Simulation summary

Compound  Symmetry  Method  Result
triclinic GaCuBa  P-1  r²SCAN+rVV10  magnetisation μ0M 0.048 T; spin polarization at EF -4 %
népouite (1:1 nickel phyllosilicate)  P31m  r²SCAN+U+rVV10  magnetisation μ0M 0.40 T